MgO in Fm-3m, Ga substituting for Mg, 3.7% Ga | DD-r2SCANH (remark: doubtful) | net spin magnetization integrated over the cell 1 Bohr magnetons | largest on-site spin moment 0.440 Bohr magnetons
ilmenite-type SnCaO3, point defect Na_Ca, 1 out of 8 | AM05 | net spin magnetization integrated over the cell 0.955 Bohr magnetons | largest on-site spin moment 0.064 Bohr magnetons
cubic Al3Ti, point defect Fe_Al, 1 out of 24 | DFT-HSE06 (remark: doubtful) | net spin magnetization integrated over the cell 2.549 Bohr magnetons
4H-Ge, point defect Re_Ge (site 2 of 2), 1 out of 32 | DFT-PBEsol (remark: doubtful: the moment doesn't fit the electron count, so bands are partly filled on this k-mesh) | net spin magnetization integrated over the cell 0.669 Bohr magnetons | largest on-site spin moment 0.401 Bohr magnetons
monoclinic Lu2Ge2O7 in C2/m, #12, neutral point defect V_Ge, 33-site supercell | DFT-r2SCAN | net spin magnetization integrated over the cell 4 Bohr magnetons | largest on-site spin moment 0.903 Bohr magnetons
Ruddlesden–Popper Ti2Sr3O7, point defect P_Ti, 1 out of 8 | PBEsol+U (remark: doubtful: the moment doesn't fit the electron count, so bands are partly filled on this k-mesh) | net spin magnetization integrated over the cell 0.778 Bohr magnetons | largest on-site spin moment 0.193 Bohr magnetons
monoclinic PtHf3S8 in C2/m, #12, point defect Bi_S (site 3 of 4), 1 out of 24 | r2SCAN+D3(BJ) | net spin magnetization integrated over the cell 1 Bohr magnetons | largest on-site spin moment 0.295 Bohr magnetons
trigonal CoScCs2Br6 in P-3m1, #164, neutral point defect Cs_i, 30-site supercell | AM05 | net spin magnetization integrated over the cell 5 Bohr magnetons | largest on-site spin moment 1.870 Bohr magnetons